DFT results

formula; system; method; remark; initial-state In 1s core-level shift (CLS) from the mean In binding energy in the defect-free film [eV]; initial-state In 1s core-level binding energy shift relative to the same atom in the defect-free structure [eV]
In2O3 in the amorphous state; "In atom (bonded to 5 O and 1 H; to 5 O without the defect; 2.02 Å from the defect) at interstitial H (charge -1; as H on metal; nearest metals In at 1.8 Å, In at 2.0 Å, In at 2.9 Å, In at 3.1 Å and In at 3.1 Å)"; DFT-r2SCAN; "not checked against measurements; a learned potential made the glass; usually not the lowest form at this charge; includes a lasting rearrangement of the glass; without the cell's charged background, about 0.2 eV higher per unit of positive charge; with the core hole its sign may differ"; -0.29; -0.04